Computed values

[PBEsol ΔSCF on r2SCAN+rVV10 geometries] clean β-Si3N4(0001) surface, C atom (bonded to 3 H and Si; one of 2 alike) of intact adsorbed SiMe2(NMe2)2, surface coverage 0.67 nm⁻² (remark: not checked against measurements; the surface is metastable, as it has a lower form; at best metastable, as a reacted form is lower): core-level C 1s binding-energy shift (relative to C bonded to 3 H and Si in gaseous SiMe2(NMe2)2) = 0.72 eV
[PBEsol ΔSCF on r2SCAN+rVV10 geometries] (2×2)-O/Ru(0001) (0.25 ML, hcp hollow), C atom (in C8H20N2Si; bonded to 3 H and C; C-C 1.52 Å) of reacted SiH2(NHtBu)2 (split into C8H20N2Si (on O and Ru) and 2 × H (on Ru)), surface coverage 0.57 nm⁻² (remark: not checked against measurements; other products may be lower): core-level C 1s binding-energy shift (relative to C bonded to 3 H and C in gaseous SiH2(NHtBu)2, after adding the adsorbate-free surface's work function) = -0.62 eV
[RPBE ΔSCF on r2SCAN+rVV10 geometries] clean Mo(110), C atom (bonded to O and Co, and to 3 Mo of the surface; one of 2 alike) of intact adsorbed Co(CO)3(NO), surface coverage 0.89 nm⁻² (remark: not checked against measurements): core-level C 1s binding-energy shift (relative to C bonded to O and Co in gaseous Co(CO)3(NO), after adding the adsorbate-free surface's work function) = -4.29 eV
[HSE06 ΔSCF on r2SCAN+rVV10 geometries] hydroxylated α-cristobalite SiO2(101) (single silanols, 4.9 OH/nm²), C atom (in a molecule with no bond to the surface; bonded to 3 C and Hf; one of 2 alike) of intact adsorbed Hf(MeCp)2Me(OMe), surface coverage 0.61 nm⁻² (remark: not checked against measurements): core-level C 1s binding-energy shift (relative to C bonded to 3 C and Hf in gaseous Hf(MeCp)2Me(OMe)) = 0.12 eV
[PBEsol ΔSCF on r2SCAN+rVV10 geometries] (10-10) surface of AlN with one OH group bound to each outermost aluminum atom and one hydrogen atom to each outermost nitrogen atom, C atom (bonded to 3 H and Al; one of 2 alike) of intact adsorbed AlMe2Cl, surface coverage 1.08 nm⁻² (remark: not checked against measurements; the surface is metastable, as it has a lower form): core-level C 1s binding-energy shift (relative to C bonded to 3 H and Al in gaseous AlMe2Cl) = -2.10 eV
[r2SCAN ΔSCF on r2SCAN+rVV10 geometries] clean Rh(111), C atom (bonded to O and 3 C) of intact adsorbed tBuOH, surface coverage 1.01 nm⁻² (remark: not checked against measurements): core-level C 1s binding-energy shift (relative to C bonded to O and 3 C in gaseous tBuOH, after adding the adsorbate-free surface's work function) = -0.36 eV, initial-state part of the C 1s shift (relative to C bonded to O and 3 C in gaseous tBuOH, after adding the adsorbate-free surface's work function) = 1.68 eV, final-state (screening) part of the C 1s shift (relative to C bonded to O and 3 C in gaseous tBuOH, after adding the adsorbate-free surface's work function) = -2.04 eV
[PBEsol ΔSCF on r2SCAN+rVV10 geometries] bare θ-TaN(0001), ending in Ta, C atom (in C4H12NSi; bonded to 3 H and Si, and to Ta of the surface) of reacted SiMe2(NMe2)2 (split into C4H12NSi (on Ta) and C2H6N (on Ta)), surface coverage 1.12 nm⁻² (remark: not checked against measurements; the surface is metastable, as it has a lower form; other products may be lower): core-level C 1s binding-energy shift (relative to C bonded to 3 H and Si in gaseous SiMe2(NMe2)2, after adding the adsorbate-free surface's work function) = -0.59 eV
[r2SCAN ΔSCF on r2SCAN+rVV10 geometries] bare Si(100), with buckled dimers (p(2×2)), C atom (bonded to 2 H, N and C; C-N 1.50 Å, C-C 1.52 Å; one of 2 alike) of intact adsorbed Hf(NEtMe)4, coverage 0.42 per nm² (remark: not checked against measurements): core-level C 1s binding-energy shift (relative to C bonded to 2 H, N and C in gaseous Hf(NEtMe)4) = 0.08 eV, initial-state part of the C 1s shift (relative to C bonded to 2 H, N and C in gaseous Hf(NEtMe)4) = 1.74 eV, final-state (screening) part of the C 1s shift (relative to C bonded to 2 H, N and C in gaseous Hf(NEtMe)4) = -1.66 eV
[r2SCAN ΔSCF on r2SCAN+rVV10 geometries] hydroxylated monoclinic HfO2(-111), with 2.3 terminal OH, 2.3 bridging OH and 2.3 H2O per nm², C atom (in C5H7O2; bonded to H and 2 C) of reacted acetylacetone (enol) (split into C5H7O2 (on Hf) and H (on O)), coverage 0.76 per nm² (remark: not checked against measurements; other products may be lower): core-level C 1s binding-energy shift (relative to C bonded to H and 2 C in gaseous Hacac) = -1.13 eV, initial-state part of the C 1s shift (relative to C bonded to H and 2 C in gaseous Hacac) = 0.05 eV, final-state (screening) part of the C 1s shift (relative to C bonded to H and 2 C in gaseous Hacac) = -1.18 eV
[r2SCAN ΔSCF] monoclinic zirconium oxide, C_O–Ta_Zr center, charge -1, on the O site with 4 Zr at 2.15 to 2.27 Å, atom: C with 1 Ta at 1.98 Å and 3 Zr at 2.18 to 2.24 Å, part of the defect (remark: such values missed their lab check; less sure, as charge may have moved towards the hole): core-level C 1s binding-energy shift (relative to interstitial C at charge +4) = -11.45 eV, final-state (screening) part of the C 1s shift (relative to interstitial C at charge +4) = -1.59 eV
[PBEsol ΔSCF on r2SCAN geometries] cubic diamond (carbon), Co_C, charge +1, atom: C with 3 C at 1.51 Å and 1 Co at 1.74 Å, 1.7 Å from the defect (remark: such values missed their lab check; one k-point can split like atoms by about 0.3 eV; less sure, as charge may have moved towards the hole): core-level C 1s binding-energy shift (relative to the perfect crystal) = 0.15 eV
[r2SCAN ΔSCF on r2SCAN+rVV10 geometries] clean Pt(111), C atom (in C12H9Co2O6; bonded to O and Co; one of 2 alike) of reacted dicobalt hexacarbonyl tert-butylacetylene (split into C12H9Co2O6 (on Pt) and H (on Pt)), surface coverage 0.94 nm⁻² (remark: not checked against measurements; other products may be lower): core-level C 1s binding-energy shift (relative to C bonded to O and Co in gaseous CCTBA, a mean over 6 such atoms, after adding the adsorbate-free surface's work function) = -1.44 eV, initial-state part of the C 1s shift (relative to C bonded to O and Co in gaseous CCTBA, a mean over 6 such atoms, after adding the adsorbate-free surface's work function) = 0.76 eV, final-state (screening) part of the C 1s shift (relative to C bonded to O and Co in gaseous CCTBA, a mean over 6 such atoms, after adding the adsorbate-free surface's work function) = -2.20 eV